Relaxed structures from a DFT study of atomic I adsorbed on Rh(111) precovered with 6.0 Cl per nm²

They can include metastable forms and reference structures, such as a clean host or a free molecule. Learned potentials proposed many of the starting structures, and made any amorphous part.

A slab (Cl6IRh64), relaxed in rev-vdW-DF2 with the first 32 atoms held:
71
Lattice="10.7803 0 0 -5.3901 9.336 0 0 0 22.5" pbc="T T F"
Rh 0 1.556 6
Rh 2.695 1.556 6
Rh 5.39 1.556 6
Rh 8.085 1.556 6
Rh -1.347 3.89 6
Rh 1.347 3.89 6
Rh 4.043 3.89 6
Rh 6.738 3.89 6
Rh -2.695 6.224 6
Rh 0 6.224 6
Rh 2.695 6.224 6
Rh 5.39 6.224 6
Rh -4.043 8.558 6
Rh -1.348 8.558 6
Rh 1.348 8.558 6
Rh 4.043 8.558 6
Rh 1.347 0.778 8.2
Rh 4.043 0.778 8.2
Rh 6.738 0.778 8.2
Rh 9.433 0.778 8.2
Rh 0 3.112 8.2
Rh 2.695 3.112 8.2
Rh 5.39 3.112 8.2
Rh 8.085 3.112 8.2
Rh -1.347 5.446 8.2
Rh 1.347 5.446 8.2
Rh 4.043 5.446 8.2
Rh 6.738 5.446 8.2
Rh -2.695 7.78 8.2
Rh 0 7.78 8.2
Rh 2.695 7.78 8.2
Rh 5.39 7.78 8.2
Rh 0.007 0.002 10.377
Rh 5.383 -0.001 10.366
Rh 8.077 0.011 10.406
Rh 1.34 2.325 10.406
Rh 4.031 2.345 10.363
Rh 6.73 2.323 10.378
Rh 9.43 2.335 10.379
Rh -2.685 4.672 10.405
Rh -0.009 4.677 10.382
Rh 2.68 4.665 10.375
Rh 5.398 4.66 10.378
Rh -1.348 7.009 10.364
Rh 1.356 7.004 10.362
Rh 4.042 7.016 10.38
Rh 6.73 6.994 10.363
Rh -2.694 9.334 10.367
Rh 5.366 1.571 12.545
Rh 4.026 3.883 12.525
Rh 0.016 6.24 12.539
Rh 2.692 6.24 12.528
Rh 5.404 6.219 12.529
Rh -4.046 8.538 12.541
Rh -1.352 8.561 12.504
Rh 0.021 1.511 12.559
Rh 2.687 1.573 12.555
Rh 8.031 1.559 12.563
Rh -1.322 3.934 12.562
Rh 1.337 3.894 12.559
Rh 6.743 3.883 12.552
Rh -2.711 6.213 12.556
Rh 1.36 8.555 12.552
Rh 4.042 8.566 12.555
Cl 3.987 1.32 14.519
Cl -3.125 7.481 14.515
Cl 0.469 7.571 14.518
Cl 10.009 0.342 14.562
Cl 7.405 2.824 14.558
Cl 0.082 3.846 14.559
I 4.035 5.452 14.702

A slab (Cl6IRh64), relaxed in rev-vdW-DF2 with the first 32 atoms held:
71
Lattice="10.7803 0 0 -5.3901 9.336 0 0 0 22.5" pbc="T T F"
Rh 0 1.556 6
Rh 2.695 1.556 6
Rh 5.39 1.556 6
Rh 8.085 1.556 6
Rh -1.347 3.89 6
Rh 1.347 3.89 6
Rh 4.043 3.89 6
Rh 6.738 3.89 6
Rh -2.695 6.224 6
Rh 0 6.224 6
Rh 2.695 6.224 6
Rh 5.39 6.224 6
Rh -4.043 8.558 6
Rh -1.348 8.558 6
Rh 1.348 8.558 6
Rh 4.043 8.558 6
Rh 1.347 0.778 8.2
Rh 4.043 0.778 8.2
Rh 6.738 0.778 8.2
Rh 9.433 0.778 8.2
Rh 0 3.112 8.2
Rh 2.695 3.112 8.2
Rh 5.39 3.112 8.2
Rh 8.085 3.112 8.2
Rh -1.347 5.446 8.2
Rh 1.347 5.446 8.2
Rh 4.043 5.446 8.2
Rh 6.738 5.446 8.2
Rh -2.695 7.78 8.2
Rh 0 7.78 8.2
Rh 2.695 7.78 8.2
Rh 5.39 7.78 8.2
Rh 2.682 0.001 10.382
Rh 5.397 0.01 10.402
Rh 10.775 0.002 10.365
Rh -1.343 2.347 10.366
Rh 1.35 2.325 10.413
Rh 4.034 2.336 10.368
Rh 6.742 2.326 10.377
Rh 0.016 4.662 10.381
Rh 2.706 4.671 10.41
Rh 5.383 4.68 10.38
Rh 8.08 4.664 10.373
Rh -4.039 7.001 10.357
Rh -1.346 7.014 10.374
Rh 1.336 6.998 10.368
Rh 4.036 7.007 10.365
Rh 2.7 9.333 10.375
Rh 5.426 1.544 12.537
Rh -1.349 3.884 12.53
Rh 6.753 3.904 12.53
Rh -2.709 6.228 12.521
Rh 0.002 6.237 12.531
Rh 5.395 6.221 12.54
Rh -4.045 8.543 12.533
Rh 4.036 8.558 12.508
Rh 2.666 1.524 12.574
Rh -0.008 1.581 12.564
Rh 8.09 1.567 12.553
Rh 1.379 3.873 12.576
Rh 4.034 3.925 12.556
Rh 2.67 6.218 12.567
Rh -1.355 8.562 12.558
Rh 1.331 8.557 12.563
Cl 5.482 3.2 14.418
Cl 9.399 1.374 14.525
Cl 2.135 7.504 14.529
Cl 5.691 7.56 14.483
Cl 3.462 0.349 14.555
I -1.418 5.476 14.693
Cl 1.763 3.702 14.831

A slab (Cl6IRh64), relaxed in rev-vdW-DF2 with the first 32 atoms held:
71
Lattice="10.7803 0 0 -5.3901 9.336 0 0 0 22.5" pbc="T T F"
Rh 0 1.556 6
Rh 2.695 1.556 6
Rh 5.39 1.556 6
Rh 8.085 1.556 6
Rh -1.347 3.89 6
Rh 1.347 3.89 6
Rh 4.043 3.89 6
Rh 6.738 3.89 6
Rh -2.695 6.224 6
Rh 0 6.224 6
Rh 2.695 6.224 6
Rh 5.39 6.224 6
Rh -4.043 8.558 6
Rh -1.348 8.558 6
Rh 1.348 8.558 6
Rh 4.043 8.558 6
Rh 1.347 0.778 8.2
Rh 4.043 0.778 8.2
Rh 6.738 0.778 8.2
Rh 9.433 0.778 8.2
Rh 0 3.112 8.2
Rh 2.695 3.112 8.2
Rh 5.39 3.112 8.2
Rh 8.085 3.112 8.2
Rh -1.347 5.446 8.2
Rh 1.347 5.446 8.2
Rh 4.043 5.446 8.2
Rh 6.738 5.446 8.2
Rh -2.695 7.78 8.2
Rh 0 7.78 8.2
Rh 2.695 7.78 8.2
Rh 5.39 7.78 8.2
Rh 2.692 0.005 10.377
Rh 8.089 0.017 10.376
Rh -1.337 2.331 10.372
Rh 1.356 2.347 10.377
Rh 4.024 2.337 10.403
Rh 6.725 2.327 10.374
Rh -2.7 4.679 10.372
Rh -0.019 4.67 10.37
Rh 2.693 4.677 10.384
Rh 5.396 4.657 10.369
Rh -1.345 7.017 10.405
Rh 1.346 7.003 10.365
Rh 4.041 7 10.363
Rh 6.726 7.006 10.38
Rh -5.378 9.328 10.392
Rh -0.006 9.332 10.365
Rh 0.006 1.549 12.543
Rh 5.383 1.546 12.542
Rh 8.094 1.543 12.535
Rh -1.352 3.901 12.521
Rh 6.724 3.877 12.522
Rh 2.694 6.231 12.518
Rh 1.341 8.573 12.526
Rh 4.067 8.578 12.537
Rh 2.661 1.607 12.569
Rh 1.327 3.915 12.56
Rh 4.044 3.889 12.56
Rh -2.701 6.231 12.552
Rh -0.014 6.215 12.565
Rh 5.383 6.186 12.555
Rh -4.062 8.512 12.563
Rh -1.305 8.563 12.558
Cl 8.072 3.04 14.424
Cl 4.657 0.549 14.555
Cl 1.221 1.46 14.556
Cl 4.798 4.871 14.569
Cl 0.503 5.005 14.557
Cl -3.272 7.325 14.556
I 2.735 7.943 14.705

A slab (Cl6IRh64), relaxed in rev-vdW-DF2 with the first 32 atoms held:
71
Lattice="10.7803 0 0 -5.3901 9.336 0 0 0 22.5" pbc="T T F"
Rh 0 1.556 6
Rh 2.695 1.556 6
Rh 5.39 1.556 6
Rh 8.085 1.556 6
Rh -1.347 3.89 6
Rh 1.347 3.89 6
Rh 4.043 3.89 6
Rh 6.738 3.89 6
Rh -2.695 6.224 6
Rh 0 6.224 6
Rh 2.695 6.224 6
Rh 5.39 6.224 6
Rh -4.043 8.558 6
Rh -1.348 8.558 6
Rh 1.348 8.558 6
Rh 4.043 8.558 6
Rh 1.347 0.778 8.2
Rh 4.043 0.778 8.2
Rh 6.738 0.778 8.2
Rh 9.433 0.778 8.2
Rh 0 3.112 8.2
Rh 2.695 3.112 8.2
Rh 5.39 3.112 8.2
Rh 8.085 3.112 8.2
Rh -1.347 5.446 8.2
Rh 1.347 5.446 8.2
Rh 4.043 5.446 8.2
Rh 6.738 5.446 8.2
Rh -2.695 7.78 8.2
Rh 0 7.78 8.2
Rh 2.695 7.78 8.2
Rh 5.39 7.78 8.2
Rh 5.393 0.011 10.369
Rh 10.773 -0.001 10.36
Rh -1.341 2.329 10.387
Rh 1.344 2.337 10.36
Rh 4.03 2.335 10.376
Rh 6.744 2.339 10.396
Rh 0.003 4.685 10.372
Rh 2.697 4.663 10.413
Rh 5.381 4.669 10.377
Rh 8.089 4.659 10.379
Rh -1.347 7.001 10.358
Rh 1.362 6.997 10.376
Rh 4.047 7.005 10.405
Rh 6.73 7.012 10.38
Rh -2.686 9.33 10.367
Rh 2.679 9.329 10.373
Rh 2.699 1.548 12.525
Rh -0.007 1.55 12.509
Rh 6.771 3.872 12.543
Rh -2.68 6.242 12.521
Rh -0.007 6.223 12.526
Rh -4.044 8.543 12.536
Rh -1.358 8.558 12.523
Rh 1.343 8.574 12.529
Rh 5.377 1.568 12.558
Rh 8.071 1.555 12.568
Rh -1.342 3.896 12.561
Rh 1.331 3.917 12.564
Rh 4.019 3.863 12.578
Rh 2.726 6.204 12.582
Rh 5.376 6.252 12.555
Rh 4.01 8.555 12.569
Cl 1.413 0.66 14.424
Cl -0.097 7.819 14.411
Cl 8.664 0.397 14.546
Cl -0.048 3.879 14.545
Cl 4.597 2.562 14.562
I 6.826 5.525 14.701
Cl 2.902 6.058 14.857

A slab (Cl6IRh64), relaxed in rev-vdW-DF2 with the first 32 atoms held:
71
Lattice="10.7803 0 0 -5.3901 9.336 0 0 0 22.5" pbc="T T F"
Rh 0 1.556 6
Rh 2.695 1.556 6
Rh 5.39 1.556 6
Rh 8.085 1.556 6
Rh -1.347 3.89 6
Rh 1.347 3.89 6
Rh 4.043 3.89 6
Rh 6.738 3.89 6
Rh -2.695 6.224 6
Rh 0 6.224 6
Rh 2.695 6.224 6
Rh 5.39 6.224 6
Rh -4.043 8.558 6
Rh -1.348 8.558 6
Rh 1.348 8.558 6
Rh 4.043 8.558 6
Rh 1.347 0.778 8.2
Rh 4.043 0.778 8.2
Rh 6.738 0.778 8.2
Rh 9.433 0.778 8.2
Rh 0 3.112 8.2
Rh 2.695 3.112 8.2
Rh 5.39 3.112 8.2
Rh 8.085 3.112 8.2
Rh -1.347 5.446 8.2
Rh 1.347 5.446 8.2
Rh 4.043 5.446 8.2
Rh 6.738 5.446 8.2
Rh -2.695 7.78 8.2
Rh 0 7.78 8.2
Rh 2.695 7.78 8.2
Rh 5.39 7.78 8.2
Rh 2.682 0.015 10.373
Rh 8.085 0.005 10.362
Rh 1.33 2.331 10.372
Rh 4.053 2.332 10.368
Rh 6.741 2.35 10.378
Rh 9.419 2.336 10.414
Rh -2.7 4.677 10.401
Rh 0.008 4.66 10.37
Rh 2.692 4.67 10.364
Rh 5.379 4.668 10.397
Rh -1.349 6.997 10.363
Rh 1.337 7.011 10.403
Rh 4.036 7.005 10.356
Rh 6.734 6.996 10.362
Rh -0.012 9.328 10.373
Rh 5.388 9.335 10.393
Rh 2.695 1.549 12.531
Rh 5.379 1.555 12.527
Rh 1.342 3.891 12.525
Rh 4.061 3.887 12.531
Rh -2.718 6.221 12.526
Rh 2.67 6.232 12.549
Rh 1.316 8.533 12.541
Rh -4.058 8.585 12.532
Rh -1.348 8.568 12.539
Rh 4.042 8.561 12.54
Rh -0.025 1.546 12.581
Rh 8.094 1.575 12.551
Rh -1.34 3.897 12.569
Rh 6.732 3.909 12.588
Rh 0.017 6.213 12.563
Rh 5.377 6.218 12.555
Cl 6.67 0.731 14.397
Cl 2.781 3.071 14.406
Cl -2.711 7.87 14.403
Cl -0.551 5.037 14.541
I 3.984 6.995 14.715
Cl -0.277 1.402 14.848
Cl 6.663 4.146 14.858
